Simulation summary

Task: estimate the r2SCAN+U result for trigonal CaCo$_{2}$F$_{6}$ (P-31m).
Answer: volumetric mass density 3.83 g/cm3 and ΔE vs. competing phases 26 meV per atom

Q: What does r2SCAN+rVV10 give for monoclinic Li$_{2}$SrBr$_{4}$ (C2/m)?
A: The volumetric mass density is 3.36 g/cm3, the ΔE vs. competing phases is 53 meV per atom and the E$_{coh}$ is 3.57 eV per atom.

Task: estimate the DFT-r2SCAN result for MAB phase Mn2AlB2 (Cmmm).
Answer: volumetric mass density 5.49 g/cm3, E$_{coh}$ 4.88 eV per atom and DOS(E$_{F}$) 0.36 per eV per atom

In experiments on CdTe (F-43m), the density is 5.86 g/cm³ (300 K) and the cohesive energy is 96 kcal/mol (four-coordinate structure).
Task: estimate the r2SCAN+rVV10 result for zinc blende cadmium telluride (F-43m).
Answer: volumetric mass density 5.75 g/cm3, ΔE vs. competing phases -287 meV per atom and E$_{coh}$ 2.43 eV per atom